Computed values

HSE06 gives a neutral Li interstitial in tetragonal PbTiO3 (P4mm) (30-atom cell) (remark: doubtful) a net spin moment of the cell of 0.500 μB and a largest spin moment on one atom of 0.101 μB.

MACE-MPA-0 (machine-learned potential) predicts that KNa3Ba2Sn2O8 (P1) has an energy of formation of -1.90 eV per atom.

HSE06@PBE gives a sheet of AlOCl (Pmmn) (3 layers) a theoretical band gap of 7.30 eV.

MACE-MPA-0 (machine-learned potential) predicts that the LaMn<sub>2</sub>Ge<sub>2</sub>(101) surface (I4/mmm) (d<sub>slab</sub> = 11.4 Å) has a surface energy of 1.22 J/m².

GGA-PBEsol predicts that a neutral H interstitial in CrPb2O5 (C2/m) (32-atom cell) (remark: doubtful: it relaxed to a cell whose proportions differ from the given one's by over 8%) has a net spin moment of the cell of 1 μB and a largest spin moment on one atom of 0.579 μB.

TPSS gives the Cd<sub>2</sub>ZnS<sub>2</sub>Se(100) surface (I-4m2) (d<sub>slab</sub> = 8.1 Å) an electron affinity of 3.98 eV.

GGA-PBEsol predicts that hcp Co (P63/mmc) has a density of states within about 0.4 eV of the Fermi level of 0.979 states/eV per atom, a spin polarisation near the Fermi level of -46.90 % and a largest spin moment on one atom of 1.580 μB. In experiments on it, the ordered moment is 1.72 μB (for Co, 0 K, neutron diffraction).

GGA-PBE gives Sn at the Mo position (site 2 of 2) in MoN (P6<sub>3</sub>/mmc) (substituted fraction x = 1/16) a substitution energy of 3.79 eV.

GGA-PBEsol gives WMo2Si6 (C222) (remark: without LO-TO splitting) a top optical phonon of 422 cm⁻¹.

HSE06@PBE gives a sheet of Mg4H2O5 (P-3m1) (2 layers) an electron affinity of 0.81 eV.

BLYP predicts that the Nb<sub>2</sub>SC(010) surface (Imm2) (d<sub>slab</sub> = 9.5 Å) has a work function of 3.84 eV.

GGA-PBE gives NbMnGe<sub>4</sub> (C2/m) an energy of formation of -0.09 eV per atom.

r²SCAN predicts that the MgZn<sub>2</sub>Se<sub>3</sub>(010) surface (Imm2) (d<sub>slab</sub> = 18.3 Å) has an ionization potential of 6.35 eV.

GGA-PBEsol gives In4ScAlAs2N4 (P3m1) an energy of formation of -0.21 eV per atom.

GGA-PBE gives ordered Hg<sub>0.5</sub>Zn<sub>0.5</sub>Te (P-4m2) a lattice constant a of 4.524 Å and a lattice constant c of 6.456 Å.

PBE0@PBE gives a freestanding sheet of GeI<sub>2</sub> (R-3m) (thickness of 2 layers) an electron affinity of 3.12 eV.